Simulation summary

compound	symmetry	functional	result
Ba2ScSb2	Ibam	r2SCAN+rVV10	maximum spin moment within an atomic sphere 0.44 μB
Cr2PbTl2O8	R-3m	r²SCAN	calculated bandgap volume deformation potential αV 3.56 eV; calculated logarithmic volume derivative of the minimum direct bandgap 1.83 eV
LiAgPuS3	P21/m	r²SCAN	effective mass of electrons along the crystallographic b axis 6.4 m_0; me* along a 36 m_0
TlSrVO4	P212121	r2SCAN shifted to the HSE06 gap	index of refraction for a-polarized light (589 nm) 2.17; index of refraction for b-polarized light (589 nm) 2.18; refractive index at 589 nm for light polarized along c 2.16
ZnNi6Co	P4/mmm	r²SCAN	small-sphere absorption in water over the 400–700 nm range 14 μm²/μm³; small-sphere absorption in water over the 700–1350 nm range 3.1 μm²/μm³
Y4N2Te3	C2/m	r2SCAN+rVV10	heat of formation -1.76 eV atom⁻¹
SrNiSi3	I4mm	r²SCAN	incompressibility 97 GPa
Cu2PdSc2	P4/mbm	r²SCAN	abs(CQ) for Pd 139 MHz; maximum palladium nuclear quadrupole resonance (NQR) frequency 41.7 MHz; electric field gradient Vzz at Cu 4.84 ×10²¹ V/m²; EFG asymmetry (Cu) 0.46; abs(CQ) for Cu 25.8 MHz; maximum copper nuclear quadrupole resonance (NQR) frequency 13.3 MHz